1. P63/mmc BN(0001) on monolayer WSe2: r2SCAN+rVV10 (remark: this method missed its lab check) out-of-plane static permittivity of the film's bulk crystal 3.34, electronic contribution to the film material's bulk dielectric constant along the normal 2.77
2. cubic CoSi2(110) with a zircon-type HfSiO4(101) overlayer: r2SCAN+rVV10 (remark: this method missed its lab check) out-of-plane static permittivity of the film's bulk crystal 11.4, electronic contribution to the film material's bulk dielectric constant along the normal 3.77